First-principles data

gas-phase oxidative addition Mo(CH2CHCH2)Cp(CO) + H2 → MoH2(CH2CHCH2)Cp(CO); transition-state theory with Eckart tunneling on PW6B95-D3(BJ)//ωB97X-D3(BJ) (remark: the same calculation in ωB97M-V missed its lab check on rates; in ωB97M-V at 300 °C it's limited by collisions, so only an upper bound; overstated, as the saddle lies below the reactants; may be far slower at low pressure); base-10 logarithm of the limiting high-pressure rate constant k_∞ in cm³ molecule⁻¹ s⁻¹ at 100 °C: -8.8; base-10 logarithm of the limiting high-pressure rate constant k_∞ in cm³ molecule⁻¹ s⁻¹ at 200 °C: -8.8; base-10 logarithm of the limiting high-pressure rate constant k_∞ in cm³ molecule⁻¹ s⁻¹ at 300 °C: -8.7; base-10 logarithm of the limiting high-pressure rate constant k_∞ in cm³ molecule⁻¹ s⁻¹ at 400 °C: -8.7
hexagonal GaN, tungsten interstitial, total spin moment of 1 μB in the +1 charge state and 0 μB in the 0 charge state; DD-r²SCAN (remark: the same atoms are lower as another defect; such barriers missed their lab check, and real ones can be far lower); classical thermal barrier for electron capture from the 1D configuration-coordinate model, starting charge state +1: 0.00 eV; ΔE_b for e⁻ capture (Marcus), initial charge state +1: 0.01 eV
gas-phase dissociative ionization e⁻ + ZnEt(NEtMe) → ZnEt⁺ + NEtMe + 2 e⁻; ωB97M-V//ωB97X-D3(BJ) (remark: not checked against measurements); thermodynamic threshold (T = 0 K): 9.92 eV
gaseous Sn(CF3), name: (trifluoromethyl)tin; ωB97X-D3(BJ); ZPVE: 0.344 eV; lowest vibrational frequency in the harmonic approximation: 123 cm-1; highest normal-mode frequency (harmonic): 1167 cm-1
surface reaction Ta((CH3)3CN)(ads) → Ta(ads) + (CH3)3CN(ads) on Al3Ta(110) (Al termination); RPBE//rev-vdW-DF2 (remark: the saddle has no imaginary mode on a rigid slab; a much lower path may exist; an earlier saddle may be higher); energy barrier for the surface reaction from the adsorbed initial state: 2.03 eV
(110) surface of MgF2, reaction Mg* + F* + HNMe2(g) → Mg(NMe2)* + HF(g) at a top Mg atom (originally bonded to 5 F), 1.58 nm² supercell; r²SCAN+rVV10 (remark: not checked against measurements); reaction energy ΔE for taking up the ligand: 2.50 eV
aqueous cleavage of the Si-N bond of Si(OH)3-NHSiH3 (a cluster model of silicon nitride) by NH2OH (by its O), associative pathway, 3 additional explicit waters, etchant concentration 1 mol/L; ωB97M-V/SMD//B3LYP-D4 (remark: this method missed its lab check); product-complex free energy at 25 °C, referenced to the free reactants: 0.8 kJ/mol
a-Al2O3 with a surface OH coverage of 7.2 per nm², MoOF4 adsorbed on a full inhibitor layer of (dimethylamino)trimethylsilane (bound by SiMe3(NMe2) + H* → SiC3H9* + C2H7N; 2.7 per nm²), lateral cell area 1.11 nm², under 10 Pa of gas; transition-state theory on HSE06-D3(BJ)//r²SCAN+rVV10 (remark: not checked against measurements; one patch of a glass that a learned potential made; the slab has a lower form; with estimated vibrations); log10 of the equilibrium fractional coverage by the intact molecule at 400 °C, ignoring reactions: -7.9
an interstitial O2 molecule in amorphous In-Ga-Zn oxide (In:Ga:Zn = 2:1:2), at a site beside a void where it rests at charge 0 as a triplet O2 molecule, with O bonded to no metal, and O bonded to Zn at 2.32 Å, Fermi level at the conduction band minimum, against O2 gas; DD-PBE0 (remark: a learned potential made the glass; not checked against measurements, and a related check on crystals missed; without dispersion; one site in one model; includes a lasting rearrangement of the glass); formation energy of the defect in the -1 charge state: 0.37 eV
Y3AlC (space group No. 221), DFT-r2SCAN optimised crystal structure; HSE06 + Boltzmann transport with a constant mean free path (remark: the same calculation in r2SCAN missed its lab check; its Fermi surface is small, so slight doping could change this greatly); 295 K ordinary Hall coeff. (low field, − for electrons, + for holes): -155 ×10⁻¹⁰ m³/C
NH3-aided reaction of Si(NH2)3-NH2 (SiN cluster model) with liquid water to break the Si-N bond, associative pathway, 3 additional explicit waters, etchant concentration 1 mol/L; ωB97M-V/SMD//B3LYP-D4 (remark: this method missed its lab check; ωB97M-V's Si-N barriers are far below those from measured etch rates); gas-phase electronic contribution to ΔG‡ at 25 °C: -31.6 kJ/mol; ΔΔG‡_solv (continuum model, 25 °C): 23.0 kJ/mol; zero-point vibrational energy (ZPVE) contribution to the Gibbs energy of activation at 25 °C: 19.4 kJ/mol; thermal correction to ΔH‡ at 25 °C (ZPE not included): -7.1 kJ/mol; contribution of the entropy of activation to ΔG‡ at 25 °C (−TΔS‡): 67.1 kJ/mol
initially bare Cu(100), after adsorbing 3.9 O per nm², removal of one surface atom as CuO(g), 1.01 nm² cell; r²SCAN+rVV10 (remark: not checked against measurements; an upper bound); energy cost of removal at the easiest site found, with any ligands abstracted from the surface: 6.52 eV
Mo (110), bare, H2 adsorbed on a full inhibitor layer of aniline (bound by aniline → C6H6N* + ½ H2; 2.6 per nm²), surface cell area 1.54 nm²; r²SCAN+rVV10; shortest hydrogen–carbon distance, from the molecule to the surface: 2.91 Å; adsorbate net charge from Bader analysis: 0.00 e
isolated Cl⁰–Xe⁰ atom pair, most stable electronic state found within the spin-unrestricted approach; scalar-relativistic r²SCAN; ⟨S²⟩ at 2 Å: 0.75; ⟨S²⟩ at 2.2 Å: 0.75; ⟨S²⟩ at 2.4 Å: 0.75; ⟨S²⟩ at 2.6 Å: 0.75; ⟨S²⟩ at 2.8 Å: 0.76
gaseous ZrCl3⁺, singlet, cation of: zirconium trichloride; ωB97X-D3(BJ); center–ligand internuclear distance R(Zr–Cl): 2.249 Å; Cl–Zr–Cl angle: 110 °
F at the coincidence interface of Cu(111) with Ta-terminated WC-type TaN(0001), one solute atom per 0.66 nm², matched at 4:3 surface cells, rotated by 30°, TaN strained by -0.6% and -0.6%; r2SCAN (remark: not checked against measurements; an idealized interface, with no sites tried inside the TaN; the two sides sheared, so it depends on the coverage); E_seg at the most favorable segregation site, relative to a substitutional site in bulk Cu (negative if bound): -0.78 eV